Calculated properties

RbCd4As3(10-11) in R-3m; r2SCAN; specific surface energy: 0.40 J/m²
Zr2Fe3Al(10-11) in P63/mmc; r2SCAN; specific surface energy: 2.30 J/m²
Tm2SnTe(001) in I41/amd; r2SCAN; specific surface energy: 0.63 J/m²
C49 HfSi2 in Cmcm, (131) surface; r²SCAN+rVV10; specific surface energy: 1.83 J/m²